First-principles data

Task: estimate the r²SCAN result for the (112) surface of Ni7Ge4 [Imm2].
Answer: adsorption energy of O by r2SCAN 0.42 eV, adsorption energy of N by r2SCAN 0.56 eV and adsorption energy of N less that of O by r2SCAN 0.14 eV

Q: What does r²SCAN give for the molybdenum aluminum silicide MoAlSi [#153]?
A: The adsorption energy of O by r2SCAN is -1.52 eV, the adsorption energy of N by r2SCAN is -1.25 eV and the adsorption energy of N less that of O by r2SCAN is 0.277 eV.

Q: What does r²SCAN give for the (111) surface of Co20Ga3B6 [Fm-3m] (slab: large)?
A: The adsorption energy of O by r2SCAN is -0.54 eV.

Q: What does r²SCAN give for PmAgBi2 [P4/nmm] (remark: −0.82 eV on another face)?
A: The adsorption energy of O by r2SCAN is -0.369 eV.

Q: What does r²SCAN give for the (011) surface of Y-Mg-Co-Ni compound YMgCo2Ni2 [#44]?
A: The adsorption energy of O by r2SCAN is -2.079 eV.

Q: What does r²SCAN give for the (101) surface of Sr-Rh-Zn compound Sr2RhZn [#62] (slab: large)?
A: The adsorption energy of O by r2SCAN is -2.18 eV, the adsorption energy of CO by r2SCAN is -2.15 eV and the adsorption energy of O less that of CO by r2SCAN is -0.028 eV.

Task: estimate the r²SCAN result for the (0001) surface of Mg3Rh2Hg [P-3m1] (slab: large).
Answer: adsorption energy of O by r2SCAN -0.93 eV, adsorption energy of CO by r2SCAN -2.27 eV and adsorption energy of O less that of CO by r2SCAN 1.337 eV

Q: What does r²SCAN give for Zr4CN3(01-18) [#166]?
A: The adsorption energy of O by r2SCAN is -1.165 eV.